Computed values

Mn2Ni4Zn3 [P-3m1] was studied in r2SCAN, where its shear modulus equals 58.6 GPa, its Young's modulus equals 156 GPa, its Poisson ratio equals 0.33, its density equals 8.29 g/cm³, its hydrostatic bulk modulus equals 152 GPa and its universal anisotropy index equals 5.9. Within r2SCAN+rVV10, Sr2MgAs2 [#36] is found to have a shear modulus of 28.3 GPa, a Young's modulus of 70.0 GPa, a Poisson ratio of 0.24, a density of 4.07 g/cm³, a hydrostatic bulk modulus of 43.5 GPa and a universal anisotropy index of 0.43. MgTa5Ir6 [#71] was studied in r2SCAN, where its shear modulus equals 129 GPa, its Young's modulus equals 335 GPa, its Poisson ratio equals 0.30, its density equals 18.4 g/cm³, its hydrostatic bulk modulus equals 272 GPa and its universal anisotropy index equals 0.28. Within r2SCAN, NbIrAl2 [#123] is found to have a shear modulus of 105 GPa, a Young's modulus of 266 GPa, a Poisson ratio of 0.27, a density of 9.37 g/cm³, a hydrostatic bulk modulus of 188 GPa and a universal anisotropy index of 0.59. Sc4NiPd3 [#123] was studied in r2SCAN, where its shear modulus equals 42.1 GPa, its Young's modulus equals 113 GPa, its Poisson ratio equals 0.34, its density equals 6.69 g/cm³, its hydrostatic bulk modulus equals 120 GPa and its universal anisotropy index equals 0.04. Within r2SCAN+rVV10, K3BiP2S8 [#19] is found to have a shear modulus of 9.6 GPa, a Young's modulus of 24.7 GPa, a Poisson ratio of 0.29, a density of 2.97 g/cm³, a hydrostatic bulk modulus of 19.5 GPa and a universal anisotropy index of 0.68. Within r2SCAN, Mg2Pd3Zn4 [#12] is found to have a shear modulus of 39.2 GPa, a Young's modulus of 105 GPa, a Poisson ratio of 0.34, a density of 7.85 g/cm³, a hydrostatic bulk modulus of 111 GPa and a universal anisotropy index of 2.9. AgBiF4 [#123] was studied in r2SCAN, where its shear modulus equals 26.4 GPa, its Young's modulus equals 71.3 GPa, its Poisson ratio equals 0.35, its density equals 7.16 g/cm³, its hydrostatic bulk modulus equals 79.4 GPa and its universal anisotropy index equals 0.65. Within r2SCAN+U, MnSb4O12 [P1] is found to have a shear modulus of 83.1 GPa, a Young's modulus of 204 GPa, a Poisson ratio of 0.23, a density of 6.07 g/cm³, a hydrostatic bulk modulus of 123 GPa and a universal anisotropy index of 0.88. Within r2SCAN, ThCd2 [#191] is found to have a shear modulus of 38.3 GPa, a Young's modulus of 97.6 GPa, a Poisson ratio of 0.27, a density of 9.95 g/cm³, a hydrostatic bulk modulus of 70.6 GPa and a universal anisotropy index of 0.20. Within r2SCAN, GdCo2B2C [I4/mmm] is found to have a shear modulus of 85.8 GPa, a Young's modulus of 223 GPa, a Poisson ratio of 0.30, a density of 7.85 g/cm³, a hydrostatic bulk modulus of 185 GPa and a universal anisotropy index of 0.53. Mg4Al3 [#191] was studied in r2SCAN, where its shear modulus equals 24.0 GPa, its Young's modulus equals 63.0 GPa, its Poisson ratio equals 0.31, its density equals 2.13 g/cm³, its hydrostatic bulk modulus equals 54.4 GPa and its universal anisotropy index equals 0.73. In the lab, Mg4Al3 (phase not stated) shows a density of 2.15 g/cm³. NiPtCu [#129] was studied in r2SCAN, where its shear modulus equals 75.0 GPa, its Young's modulus equals 201 GPa, its Poisson ratio equals 0.34, its density equals 14 g/cm³, its hydrostatic bulk modulus equals 208 GPa and its universal anisotropy index equals 2.4. Within r2SCAN, YSc2Pd4Zn [#166] is found to have a shear modulus of 22.9 GPa, a Young's modulus of 63.5 GPa, a Poisson ratio of 0.39, a density of 7.73 g/cm³, a hydrostatic bulk modulus of 89.7 GPa and a universal anisotropy index of 0.81. La5Ir19P12 [#189] was studied in r2SCAN, where its shear modulus equals 78.1 GPa, its Young's modulus equals 209 GPa, its Poisson ratio equals 0.34, its density equals 13.8 g/cm³, its hydrostatic bulk modulus equals 216 GPa and its universal anisotropy index equals 0.04. C12H10Br2CdN4S2 [#15] was studied in r2SCAN+rVV10, where its shear modulus equals 7.9 GPa, its Young's modulus equals 21.1 GPa, its Poisson ratio equals 0.34, its density equals 2.39 g/cm³, its hydrostatic bulk modulus equals 19.0 GPa and its universal anisotropy index equals 3.1. TbIrIn [#189] was studied in r2SCAN, where its shear modulus equals 38.0 GPa, its Young's modulus equals 103 GPa, its Poisson ratio equals 0.36, its density equals 12.1 g/cm³, its hydrostatic bulk modulus equals 120 GPa and its universal anisotropy index equals 0.24. MgHPO3·6H2O [#146] was studied in r2SCAN+rVV10, where its shear modulus equals 13.1 GPa, its Young's modulus equals 35.4 GPa, its Poisson ratio equals 0.35, its density equals 1.77 g/cm³, its hydrostatic bulk modulus equals 36.4 GPa and its universal anisotropy index equals 0.81. Within r2SCAN, CaNi3Zn2 [P6/mmm] is found to have a shear modulus of 59.1 GPa, a Young's modulus of 151 GPa, a Poisson ratio of 0.28, a density of 6.60 g/cm³, a hydrostatic bulk modulus of 113 GPa and a universal anisotropy index of 0.08. AgAu2SiTe4 [#121] was studied in r2SCAN+rVV10, where its shear modulus equals 11.9 GPa, its Young's modulus equals 33.5 GPa, its Poisson ratio equals 0.41, its density equals 7.35 g/cm³, its hydrostatic bulk modulus equals 58.9 GPa and its universal anisotropy index equals 1.5. Mn3CrO6 [P1] was studied in r2SCAN+U, where its shear modulus equals 82.4 GPa, its Young's modulus equals 216 GPa, its Poisson ratio equals 0.31, its density equals 5.10 g/cm³, its hydrostatic bulk modulus equals 187 GPa and its universal anisotropy index equals 0.20. Within r2SCAN, Ba2Ag2CuZnF14 [#15] is found to have a shear modulus of 22.4 GPa, a Young's modulus of 60.2 GPa, a Poisson ratio of 0.34, a density of 5.41 g/cm³, a hydrostatic bulk modulus of 61.6 GPa and a universal anisotropy index of 0.22. LaNi2GaP [P4/nmm] was studied in r2SCAN, where its shear modulus equals 61.2 GPa, its Young's modulus equals 159 GPa, its Poisson ratio equals 0.30, its density equals 7.35 g/cm³, its hydrostatic bulk modulus equals 130 GPa and its universal anisotropy index equals 0.41. C14H15NO2S [P-1] was studied in r2SCAN+rVV10, where its shear modulus equals 5.2 GPa, its Young's modulus equals 13.7 GPa, its Poisson ratio equals 0.31, its density equals 1.41 g/cm³, its hydrostatic bulk modulus equals 11.6 GPa and its universal anisotropy index equals 2.0. HoAlGe [Cmcm] was studied in r2SCAN, where its shear modulus equals 63.5 GPa, its Young's modulus equals 154 GPa, its Poisson ratio equals 0.22, its density equals 7.37 g/cm³, its hydrostatic bulk modulus equals 90.8 GPa and its universal anisotropy index equals 0.33. K2BiF5 (potassium pentafluorobismuthate(III)) [#62] was studied in r2SCAN, where its shear modulus equals 14.3 GPa, its Young's modulus equals 37.0 GPa, its Poisson ratio equals 0.29, its density equals 4.56 g/cm³, its hydrostatic bulk modulus equals 28.4 GPa and its universal anisotropy index equals 0.66. SrVHO2 [P4/mmm] was studied in r2SCAN, where its shear modulus equals 98.7 GPa, its Young's modulus equals 240 GPa, its Poisson ratio equals 0.21, its density equals 5.04 g/cm³, its hydrostatic bulk modulus equals 135 GPa and its universal anisotropy index equals 0.34. Within r2SCAN, BaSr8Ca4 [I4/m] is found to have a shear modulus of 6.8 GPa, a Young's modulus of 17.5 GPa, a Poisson ratio of 0.28, a density of 2.42 g/cm³, a hydrostatic bulk modulus of 13.5 GPa and a universal anisotropy index of 5.5. TiPt7 [I4/mmm] was studied in r2SCAN, where its shear modulus equals 85.2 GPa, its Young's modulus equals 230 GPa, its Poisson ratio equals 0.35, its density equals 19.3 g/cm³, its hydrostatic bulk modulus equals 260 GPa and its universal anisotropy index equals 0.41. Within r2SCAN, Ti3MoMn2 [#123] is found to have a shear modulus of 36.5 GPa, a Young's modulus of 97.7 GPa, a Poisson ratio of 0.34, a density of 6.27 g/cm³, a hydrostatic bulk modulus of 101 GPa and a universal anisotropy index of 0.63. Na3In3SnS8 [#166] was studied in r2SCAN, where its shear modulus equals 28.5 GPa, its Young's modulus equals 70.7 GPa, its Poisson ratio equals 0.24, its density equals 3.92 g/cm³, its hydrostatic bulk modulus equals 43.0 GPa and its universal anisotropy index equals 0.55. SrDy2O4 [#62] was studied in r2SCAN, where its shear modulus equals 69.3 GPa, its Young's modulus equals 175 GPa, its Poisson ratio equals 0.26, its density equals 7.76 g/cm³, its hydrostatic bulk modulus equals 118 GPa and its universal anisotropy index equals 0.21.